First-principles data

Q: What does r2SCAN give for CuBiF4 (R-3m) (at 10 GPa)?
A: The relative volume change is -10.26 %.

Q: What does PBEsol give for Ti3CaSr2O9 (P4/mmm) (at 3 GPa)?
A: The relative volume change is -1.542 %.

Q: What does PBE give for potassium lutetium sulfide (R-3m) (at 2 GPa)?
A: The relative volume change is -3.959 %.

Q: What does PBE give for Ta3NbRu4 (I4/mmm) (at 8 GPa)?
A: The relative volume change is -3.051 %.

Q: What does PBEsol give for NbRuSr2O6 (P4/mmm) (at 4.5 GPa)?
A: The relative volume change is -2.226 %.

Q: What does PBEsol give for khatyrkite (CuAl2) (at 3 GPa)?
A: The relative volume change is -2.584 %.

Q: What does PBE+D3(BJ) give for ReMoS4 (R3m) (at 4.5 GPa)?
A: The relative volume change is -6.639 %.

Task: estimate the PBEsol result for Al5CuNiPt2 (P3m1) (at 4.5 GPa).
Answer: relative volume change -3.175 %

Q: What does PBEsol give for Hf5SiN8 (R-3m) (at 10 GPa)?
A: The relative volume change is -3.985 %.

Q: What does r2SCAN give for Ge2SiC (P3m1) (at 4 GPa)?
A: The relative volume change is -4.131 %.

Task: estimate the PBEsol result for Al3ScN4 (P3m1) (at 16 GPa).
Answer: relative volume change -7.325 %

Q: What does PBEsol give for BiSrSbO6 (P312) (at 10 GPa)?
A: The relative volume change is -9.697 %.

Task: estimate the PBEsol result for tetragonal zircon BiVO4 (I41/amd) (at 3 GPa).
Answer: relative volume change -2.340 %

Q: What does PBEsol give for KBiF6 (P42/mcm) (at 4 GPa)?
A: The relative volume change is -12.85 %.

Task: estimate the PBE result for Sn2CdMgO6 (R3) (at 9 GPa).
Answer: relative volume change -5.979 %

Q: What does LDA give for HfZr3Se8 (P-4m2) (at 1 GPa)?
A: The relative volume change is -1.068 %.

Q: What does PBEsol give for MnTe (P63/mmc) (at 2 GPa)?
A: The relative volume change is -4.830 %.

Task: estimate the PBE result for Al6PAs3Sb2 (P3m1) (at 2 GPa).
Answer: relative volume change -3.017 %

Task: estimate the PBEsol result for PbPdAg2O4 (I-4m2) (at 4.5 GPa).
Answer: relative volume change -4.223 %

Q: What does PBEsol give for LiVSe2 (R-3m) (at 4 GPa)?
A: The relative volume change is -6.038 %.

Q: What does r2SCAN give for matlockite PbFCl (at 2 GPa)?
A: The relative volume change is -3.213 %.

Q: What does PBE+D3(BJ) give for In2SeS (P3m1) (at 1.5 GPa)?
A: The relative volume change is -4.462 %.

Q: What does PBE give for HfAl2SrO6 (P4/mmm) (at 3 GPa)?
A: The relative volume change is -1.483 %.

Q: What does PBE give for SnSi4C5 (P3m1) (at 6 GPa)?
A: The relative volume change is -2.963 %.